First-principles data

Q: What does vdW-DF-cx give for CoSeS(001) surface in No. 198 (11.1 Å film)?
A: The density of states N(E) averaged over approximately EF ± 0.2 eV is 0.624 states/eV per atom.

Task: estimate the DFT-PBEsol result for the (101) surface of Ca4PtAu in P4/mmm (8.1 Å film).
Answer: density of states N(E) averaged over approximately EF ± 0.2 eV 0.463 states/eV per atom